Computed values

Q: What does r2SCAN give for Mn on Zn's site in wurtzite ZnO (space group P63mc) (net spin 4 μB at charge +1 and 5 μB at charge 0) (remark: such barriers missed their lab check, and real ones can be far lower)?
A: The Eb,n (classical, CC diagram, q = +1 before capture) is 0.01 eV.

Task: estimate the HISS result for an Ir interstitial defect in alpha-Al2O3 (space group R-3c, #167) (M_tot = 1 μ_B at q = +2, M_tot = 0 μ_B at q = +1) (remark: from an extrapolated curve; such barriers missed their lab check, and real ones can be far lower).
Answer: classical hole capture barrier at charge +1 from the configuration coordinate diagram 1.94 eV

Q: What does HSE06 give for a Li interstitial defect in monoclinic HfO2 (M_tot = 1 μ_B at q = 0, M_tot = 0 μ_B at q = -1) (remark: one charge is never the lowest (negative U); such barriers missed their lab check, and real ones can be far lower)?
A: The Eb,n (classical, CC diagram, q = 0 before capture) is 0.07 eV and the Marcus electron-capture barrier, q = 0 is 0.07 eV.

Task: estimate the DD-r2SCAN result for a F interstitial defect in monoclinic ZrO2 (space group P2_1/c, #14) (net spin moment: 1 μB for charge 0, 0 μB for charge -1, metastable defect configuration for charge -1) (remark: the host also self-traps holes; from an extrapolated curve; such barriers missed their lab check, and real ones can be far lower).
Answer: classical hole capture barrier at charge -1 from the configuration coordinate diagram 0.06 eV

Task: estimate the DD-r2SCAN result for a N interstitial defect in alpha-quartz SiO2 (net spin moment: 1 μB for charge -2, 0 μB for charge -3, metastable defect configuration for charge -2) (remark: one charge is never the lowest (negative U); an unsure charge correction; one vibration describes it poorly; such barriers missed their lab check, and real ones can be far lower).
Answer: Eb,n (classical, CC diagram, q = -2 before capture) 0.10 eV and Marcus electron-capture barrier, q = -2 0.07 eV

Q: What does HISS give for Re substituting for Ga in monoclinic Ga1 In1 O4 Zn1 (space group P2/m, #10) (cation-ordered structure, total magnetic moment 1 μB for q = +3 and 2 μB for q = +2) (remark: such barriers missed their lab check, and real ones can be far lower)?
A: The Eb,n (classical, CC diagram, q = +3 before capture) is 0.46 eV, the Marcus electron-capture barrier, q = +3 is 0.49 eV and the Marcus activation energy for hole capture by the defect in charge state +2 is 0.02 eV.

Task: estimate the HISS result for As substituting for O in beta-Ga2O3 (O site surrounded by 3 Ga atoms averaging 1.91 Å away, m_tot(q = +3) = 0 μB, m_tot(q = +2) = 1 μB, q = +3 not in its ground-state configuration) (remark: it has rearranged away from the named sites; one charge is never the lowest (negative U); the carrier changes its orbital on the way; from an extrapolated curve; such barriers missed their lab check, and real ones can be far lower).
Answer: Eb,n (classical, CC diagram, q = +3 before capture) 0.00 eV

Q: What does DD-r2SCAN give for a vacancy–F defect pair (V_Ge–F_i) in diamond-cubic Ge (M_tot = 1 μ_B at q = 0, M_tot = 2 μ_B at q = -1) (remark: the spin is unsure; from an extrapolated curve; such barriers missed their lab check, and real ones can be far lower)?
A: The Eb,n (classical, CC diagram, q = 0 before capture) is 0.33 eV and the classical hole capture barrier at charge -1 from the configuration coordinate diagram is 0.22 eV.